Calculated properties

pristine cobalt (0001) substrate, surface Co atom (bonded to 9 Co, and to Cl of the adsorbate; 0.1 Å above the adsorbate-free surface's top heavy atom; one of 2 alike) beside the adsorbed product of the step BCl3 → BCl2* + Cl*, areal coverage of 1.19 per square nanometer by RPBE ΔSCF on r2SCAN+rVV10 geometries (remark: its lab check passed, but had no case like this; the product may have lower forms; about the mean of a spin-split line) → core-level Co 2p3/2 binding-energy shift (relative to the substrate's own line) -0.18 eV